HSE06+D3(BJ) gives C$_{10}$H$_6$N$_2$O$_4$ (P$\bar{1}$) (at 4.5 GPa) (remark: doubtful: the cell isn't fully relaxed) a computed band gap of 2.7 eV.
vdW-DF-cx gives C$_2$H$_6$O$_6$ (P2$_1$/c) (at 6 GPa) a computed band gap of 3.4 eV.
revTPSS predicts that PtPd$_2$Sc$_3$Li$_3$Si$_3$ (Imm2) has a computed band gap of 0.7 eV.
PBE0 gives BaPtS3 (P63/mmc) a computed band gap of 2.3 eV.